DFT results

Formula & Case & Method & Remark & Result \\
\hline
bare Au(111) & ordered monolayer of the phosphonic acid C6H6F9O3P (R-PO(OH)2 → RPO3H* + ½ H2, R = 1H,1H,2H,2H-perfluorohexyl), 3.43 molecules per nm², 1 per cell & rev-vdW-DF2 & this kind of calculation missed its lab check; without the herringbone reconstruction & film thickness from the topmost atom of the uncoated substrate to the topmost atom of the monolayer, ignoring hydrogen 10.5 Å \\
HF$_{2}$⁻ attack on an In(OH)F(H$_{2}$O)-OIn(OH)$_{2}$(H$_{2}$O) cluster representing In$_{2}$O$_{3}$ with In–O bond rupture in aqueous medium & alternative path (not the lowest found) with the incoming ligand adding to the metal first, 3 extra explicit waters, 1 M etchant & PBE0-D3(BJ)/SMD//B3LYP-D4 & this method missed its lab check; the metal has fewer neighbors than in many solids, so may react far more easily than its film; the metal may hold too few waters; ωB97M-V's barriers on metals are below measured ones; forms with a further bridge, which can be much lower, were left out & ΔG‡(25 °C, largest rise from reactants or any earlier minimum) 46.6 kJ mol⁻¹ \\